Calculated properties

At the r²SCAN+rVV10 level, the reaction O-H* + SiH3(NSi2H6) → O-SiH3* + disilazane (first ligand exchange) on hydroxylated (101) surface of α-cristobalite SiO₂, 4.9 OH nm⁻², all single silanols (1.63 nm² surface cell) shows a ZPE correction to the activation barrier, relative to the adsorbed state of 0.00 eV, a zero-point correction to ETS, with the separated reactants as the zero of energy of 0.03 eV, a zero-point correction to E_ads before reaction of 0.03 eV and a change in zero-point energy from the separated reactants to the separated products of -0.01 eV.
According to r²SCAN+rVV10, the etch step (*Si)SiH2Cl + H2O(g) → *SiH + SiH2Cl(OH)(g) (H2O breaking the last Si-Si back bond) on Si(111) with one H bonded to every outermost Si atom (1.15 nm² surface cell) has a ZPE correction to the activation energy from the adsorbed state of -0.06 eV, a ZPE(TS) − ZPE(separated reactants) of -0.01 eV, a ΔZPE of adsorption before reaction of 0.05 eV and a ΔE_ZPE for the reaction, from isolated reactants to isolated products of 0.00 eV.
At the r²SCAN+rVV10 level, the reaction C2H2(g) → C2H2* (addition to dangling bonds; one C atom bonds to each site) at neighbouring atoms of two dimers in one row (bare Ge and bare Ge) on 2×1-reconstructed clean Si(001) (2.36 nm² surface cell) shows a ZPE correction to the activation barrier, relative to the adsorbed state of -0.02 eV, a zero-point correction to ETS, with the separated reactants as the zero of energy of 0.01 eV and a zero-point correction to E_ads before reaction of 0.03 eV.